HF-modified H-Si(110) (originally one H on each top Si, 4.8 HF/nm² added), recoil ejection of H from the surface, T = 0 K, cell area A = 1.25 nm², E_recoil = 4.338 eV, outward and ⊥ surface, H bound to 1 surface Si, height −0.05 Å relative to the topmost atom, single trajectory; r2SCAN molecular dynamics; atomic-sphere-projected spin magnetic moment of the hydrogen at 1.93 fs into the trajectory 0.00 μ_B; atomic-sphere-projected spin magnetic moment of the hydrogen at 4.21 fs into the trajectory 0.00 μ_B; atomic-sphere-projected spin magnetic moment of the hydrogen at 7.24 fs into the trajectory 0.27 μ_B; atomic-sphere-projected spin magnetic moment of the hydrogen at 11.22 fs into the trajectory 0.33 μ_B; atomic-sphere-projected spin magnetic moment of the hydrogen at 17.9 fs into the trajectory 0.37 μ_B